First-principles data

r²SCAN run on UPtGe [Imm2] finished: average QTAIM charge of U = 1.61 e, average QTAIM charge of Pt = -1.31 e, average QTAIM charge of Ge = -0.30 e
r2SCAN+rVV10 run on TlAlS2 [C2/c] finished: average QTAIM charge of Tl = 0.66 e, average QTAIM charge of Al = 2.34 e, average QTAIM charge of S = -1.50 e
r2SCAN+U+rVV10 run on FeSO3·3H2O [P2_1/c] finished: average QTAIM charge of Fe = 1.55 e, average QTAIM charge of H = 0.64 e, average QTAIM charge of S = 2.60 e, average QTAIM charge of O = -1.33 e
r2SCAN+U run on ZnCoAl4O8 [F-43m] finished: average QTAIM charge of Zn = 1.33 e, average QTAIM charge of Co = 1.37 e, average QTAIM charge of Al = 2.58 e, average QTAIM charge of O = -1.63 e
r²SCAN run on Na2HAsO4 [P21] finished: average QTAIM charge of Na = 0.89 e, average QTAIM charge of H = 0.64 e, average QTAIM charge of As = 2.78 e, average QTAIM charge of O = -1.30 e
r²SCAN run on YMnCoB2 [I-4m2] finished: average QTAIM charge of Y = 1.76 e, average QTAIM charge of Mn = 0.44 e, average QTAIM charge of Co = -0.24 e, average QTAIM charge of B = -0.98 e
r2SCAN+rVV10 run on B-beta caesium tin iodide finished: average QTAIM charge of Cs = 0.85 e, average QTAIM charge of Sn = 0.97 e, average QTAIM charge of I = -0.61 e
r²SCAN run on Y2CuGa2Ge [P-6m2] finished: average QTAIM charge of Y = 1.71 e, average QTAIM charge of Cu = -0.64 e, average QTAIM charge of Ga = -0.80 e, average QTAIM charge of Ge = -1.19 e
r²SCAN run on LaSc3Al4 [Pmma] finished: average QTAIM charge of La = 0.88 e, average QTAIM charge of Sc = 1.29 e, average QTAIM charge of Al = -1.19 e
r²SCAN run on Sr2Rh3Sn5 [Ibam] finished: average QTAIM charge of Sr = 1.37 e, average QTAIM charge of Rh = -0.95 e, average QTAIM charge of Sn = 0.02 e
r2SCAN+rVV10 run on KBi(C2O4)2·5H2O [Fdd2] finished: average QTAIM charge of K = 0.89 e, average QTAIM charge of Bi = 2.13 e, average QTAIM charge of H = 0.62 e, average QTAIM charge of C = 1.75 e, average QTAIM charge of O = -1.25 e
r2SCAN+rVV10 run on Sr5RhCl5 [C2/m] finished: average QTAIM charge of Sr = 1.42 e, average QTAIM charge of Rh = -2.64 e, average QTAIM charge of Cl = -0.89 e
r²SCAN run on low gallium albite (NaGaSi3O8) finished: average QTAIM charge of Na = 0.91 e, average QTAIM charge of Ga = 2.01 e, average QTAIM charge of Si = 3.35 e, average QTAIM charge of O = -1.62 e
r²SCAN run on Ba2Pd4CuSn3 [P-4m2] finished: average QTAIM charge of Ba = 1.28 e, average QTAIM charge of Pd = -0.77 e, average QTAIM charge of Cu = -0.03 e, average QTAIM charge of Sn = 0.18 e
r²SCAN run on La2Ga3Si [Pmm2] finished: average QTAIM charge of La = 1.42 e, average QTAIM charge of Ga = -0.64 e, average QTAIM charge of Si = -0.93 e
r2SCAN+rVV10 run on Ca5Bi3O [I4/mcm] finished: average QTAIM charge of Ca = 1.40 e, average QTAIM charge of Bi = -1.83 e, average QTAIM charge of O = -1.52 e